Computed values

trigonal Nb<sub>2</sub>ZrCN<sub>2</sub> (space group No. 156) was studied in GGA-PBEsol, where its electronic density of states near the Fermi level (within about 0.2 eV) equals 0.422 states/eV per atom, its Voigt–Reuss–Hill shear modulus equals 168.2 GPa, its Young's modulus (Voigt–Reuss–Hill average) equals 425.6 GPa, its elastic tensor component C<sub>11</sub> equals 513.3 GPa, its elastic tensor component C<sub>12</sub> equals 168.5 GPa and its elastic tensor component C<sub>13</sub> equals 222.0 GPa.